First-principles data

gaseous Y(EtCp)2⁻, singlet, anion of: bis(ethylcyclopentadienyl)yttrium
functional: ωB97X-D3(BJ)
Hirshfeld charge on the Y atom: -0.05 e
least positive Hirshfeld charge on one ethylcyclopentadienyl ligand: -0.48 e
most positive Hirshfeld charge on one ethylcyclopentadienyl ligand: -0.47 e

gaseous YO⁺, singlet, cation of: yttrium monoxide
functional: ωB97X-D3(BJ)
Hirshfeld charge on the Y atom: 1.49 e
Hirshfeld charge on the O atom: -0.49 e

gaseous Y(EtCp)⁺, doublet, rearranged, cation of: (ethylcyclopentadienyl)yttrium
functional: ωB97X-D3(BJ)
Hirshfeld charge on the Y atom: 0.77 e
Hirshfeld spin population on the Y atom: 0.84

gaseous Y(NH2)2⁺, singlet, cation of: diamidoyttrium
functional: ωB97X-D3(BJ)
Hirshfeld charge on the Y atom: 1.31 e
Hirshfeld charge on each amido ligand: -0.16 e

gaseous YH2(OH), name: dihydrido(hydroxo)yttrium
functional: ωB97X-D3(BJ)
Hirshfeld charge on the Y atom: 0.85 e
Hirshfeld charge on each lone H on the central Y: -0.28 e
Hirshfeld charge on the hydroxo ligand: -0.29 e

gaseous YFCl2⁺, doublet, cation of: dichlorofluoroyttrium
functional: ωB97X-D3(BJ)
Hirshfeld charge on the Y atom: 1.24 e
Hirshfeld charge on the F atom: -0.28 e
Hirshfeld charge on each Cl atom: 0.02 e
Hirshfeld spin population on the Y atom: 0.01
Hirshfeld spin population on the F atom: 0.00
Hirshfeld spin population on each Cl atom: 0.50

gaseous YCl2(NEtMe)⁺, doublet, rearranged, cation of: dichloro(ethylmethylamido)yttrium
functional: ωB97X-D3(BJ)
Hirshfeld charge on the Y atom: 0.88 e
Hirshfeld charge on each Cl atom: -0.23 e
Hirshfeld spin population on the Y atom: 0.03
Hirshfeld spin population on each Cl atom: 0.01

gaseous Y(OMe)2⁺, singlet, cation of: dimethoxoyttrium
functional: ωB97X-D3(BJ)
Hirshfeld charge on the Y atom: 1.38 e
Hirshfeld charge on each methoxo ligand: -0.19 e